DFT results

Within PBEsol, a P-on-O substitution (P_O) (site 3 of 4) in monoclinic LuScSi2O7 [C2] (1 in every 21 substituted) (remark: doubtful) is found to have a substitution energy E_sub of 7.18 eV. A Te-on-Sb substitution (Te_Sb) in tetragonal In3As2Sb [I-4m2] (1 in every 5 substituted) was studied in MACE-MPA-0 (machine-learned potential), where its substitution energy E_sub equals -0.20 eV.